Simulation summary

ωB97M-V//r2SCAN+rVV10 predicts that the reaction AlI* + 2 F* → Al vacancy + AlF2I(g) at a top Al atom (originally bonded to 6 F) on α-AlF3(01-12) at its sixfold site (1.92 nm² cell) (remark: not checked against measurements) has an energy to desorb the etch product of 5.39 eV. RPBE//r2SCAN+rVV10 predicts that the reaction La(Me2amd)2* + Cl* → La vacancy + LaCl(Me2amd)2(g) (Me2amd = N,N'-dimethylacetamidinate) at a top La atom (originally bonded to 8 Cl) on LaCl3(10-10) (1.96 nm² cell) (remark: not checked against measurements) has an energy to desorb the etch product of 0.87 eV. rev-vdW-DF2//r2SCAN+rVV10 gives the reaction BaH2* → Ba vacancy + BaH2(g) at a top Ba atom (originally bonded to 7 F) on BaF2(111) slab (surface area of 1.48 nm² per cell) (remark: not checked against measurements) an energy to desorb the etch product of 5.42 eV. ωB97M-V//r2SCAN+rVV10 predicts that the reaction Mg(SCH3)* + Cl* → Mg vacancy + MgCl(SCH3)(g) at a top Mg atom (originally bonded to 5 Cl) on MgCl2(10-14) (1.56 nm² cell) (remark: not checked against measurements) has an energy to desorb the etch product of 3.65 eV. rev-vdW-DF2//r2SCAN+rVV10 predicts that the reaction Cu(acnac)2* → Cu vacancy + Cu(acnac)2(g) (acnac = 4-iminopent-2-en-2-olate) at a top Cu atom (originally bonded to 4 Cl) on CuCl2(001) (1.67 nm² cell) (remark: not checked against measurements; a lower magnetic state may exist; a state is an ion pair, not a neutral adsorbed molecule; a state may be metastable; an electron also moves, which the equation doesn't show; its electronic state is in doubt) has an energy to desorb the etch product of 2.23 eV. RPBE//r2SCAN+rVV10 gives the reaction Hf(OH)* + 3 F* → Hf vacancy + HfF3(OH)(g) at a top Hf atom (originally bonded to 6 F; already out on the surface, 6.3 Å from its lattice site) on fluorinated m-HfO2(-111) with 18.3 F/nm² (rebuilt surface structure, A_cell = 1.31 nm²) (remark: not checked against measurements; the surface has many rebuilt forms, and lower ones may exist; the surface is metastable, as it has a lower form) an energy to desorb the etch product of 0.00 eV. rev-vdW-DF2//r2SCAN+rVV10 gives the reaction Sc(HCOO)* + 2 F* → Sc vacancy + ScF2(HCOO)(g) at a top Sc atom (originally bonded to 6 F) on ScF3(100) at its sixfold site (1.62 nm² cell) (remark: not checked against measurements; includes a rearrangement of the surface; the vacancy's form may be peculiar to r2SCAN+rVV10) an energy to desorb the etch product of 4.65 eV. r2SCAN+rVV10 predicts that the reaction Hf(HCOO)4* → Hf(HCOO)4(g) at the added Hf atom (originally bonded to 6 F) on HfF4(100) with an extra HfF4 formula unit (surface area of 1.52 nm² per cell) (remark: not checked against measurements) has an energy to desorb the etch product of 3.76 eV.